Calculated properties

Q: What does r2SCAN+rVV10 give for the reaction Si2H6(g) + H* → SiH3* + SiH4(g) (exchange with a surface group; the molecule's Si atom gives one of its own H atoms to the leaving group, and takes the surface's) at a surface Si atom on H/Si(001)-(2×1) (2.36 nm² cell)?
A: The lower-bound estimate of the transition structure's imaginary frequency is 50 1/cm.

Task: estimate the r2SCAN+rVV10 result for the reaction OH* + EtOH → OEt* + H2O (EtOH = ethanol) on amorphous SiO2 with 4.1 OH per nm² (1.45 nm² cell) (remark: one patch of a glass that a learned potential made; the saddle covers only part of the step; the slab has a lower form).
Answer: minimum possible magnitude of the transition state's imaginary frequency 1015 1/cm and zero-point correction to the activation energy measured from the separated reactants -0.09 eV

Task: estimate the r2SCAN+rVV10 result for the reaction Si3H8(g) + H* → SiH3* + Si2H6(g) (exchange with a surface group; the molecule's Si atom gives one of its own H atoms to the leaving group, and takes the surface's) at a surface Ge atom next to Si on H/Si(001)-(2×1) (2.36 nm² cell).
Answer: lower-bound estimate of the transition structure's imaginary frequency 68 1/cm

Task: estimate the r2SCAN+rVV10 result for the reaction N-H* + hexyne → N-(hexyne·H)* (hexyne = 3-hexyne) on β-Si3N4(0001) with mixed OH/NH termination (6.0 and 6.0 groups per nm², respectively) (1.50 nm² cell) (remark: an unconfirmed saddle; the slab has a lower form).
Answer: minimum possible magnitude of the transition state's imaginary frequency 1455 1/cm